{"compound": "Si dangling bond (backed by two Si and one O) with added O near the interface of HfO2/SiO2 on Si(001)", "system": "in the silicon, 0.6 Å away from interface 1 with SiO2, top (001) face", "method": "HISS", "remark": "one site in one model; one charge is only metastable; a lower structure may be missing; the passivant also bonds to other atoms; the same calculation in HSE06 missed its lab check", "Et − Ev (0/-1), Si [eV]": -0.07}